| formula | symmetry | system | functional | result |
|---|---|---|---|---|
| (001) HfMoSi surface | Pnma, No. 62 | 12.3 Å thick film | GGA-PBE | N(E) within ~0.2 eV of EF 0.539 states/eV per atom |
| (100) AgO4I surface | I-42m, No. 121 | 5.2 Å thick film | GGA-PBEsol | electron affinity 6.01 eV |
| Sn2GeSi | R3m, No. 160 | In at the Ge position (InGe), dopant: In, 25% | r²SCAN | N(E) within ~0.4 eV of EF 0.165 states/eV per atom |
| Ga2TeSe | P-3m1, No. 164 | atomically thin sheet, layer count 2 | PET-OMAD-S+D3(BJ) (machine-learned potential) | energy of cleavage 0.50 J/m2 |